DFT results

r²SCAN gives V_O + 1H defect complex in low-density a-InGaZnO$_{4}$, ρ = 4.75 g cm⁻³ (charge 0, with H bonded to Ga at 1.61 Å, Ga at 1.91 Å, and 2.31 Å from the nearest O) (remark: a learned potential made the glass) a Bader charge of H of -0.46 e.